Simulation summary

gaseous [GaH3]2 (name: gallium trihydride dimer) was studied in ωB97X-D3(BJ), where its Hirshfeld charge on each Ga atom equals 0.31 e, its least positive Hirshfeld charge on one H atom equals -0.11 e and its most positive Hirshfeld charge on one H atom equals -0.09 e.